Simulation summary

We ran DFT-PBE on Pt6Ge2Si (space group P-6) and found that its average DOS within approximately ±0.4 eV of the Fermi level is 0.211 states/eV per atom.